barium platinum phosphide (Ba6PtP) (space group No. 12) by r2SCAN+rVV10 => 5p-projected electron count per Ba site in the occupied bands 6.0, E_F-referenced center of mass of the occupied Ba 5p partial DOS -14.45 eV, 5d-projected electron count per Pt site in the occupied bands 9.5, E_F-referenced center of mass of the occupied Pt 5d partial DOS -3.13 eV, 3p-projected electron count per P site in the occupied bands 5.0, E_F-referenced center of mass of the occupied P 3p partial DOS -2.08 eV
TlPbSeCl (space group R3m) by r2SCAN+rVV10 => NN Pb–Se separation 2.95 Å, NN Pb–Cl separation 3.11 Å, NN Tl–Se separation 3.21 Å
copper tantalum oxide (CuTa2O6) (space group No. 71) by r2SCAN+U => formation energy per atom -2.7 eV per atom
Hf2Ta2Rh intermetallic (space group No. 139) by r2SCAN meta-GGA => ρ × λ (worst axis) 23.8 ×10⁻¹⁶ Ω m²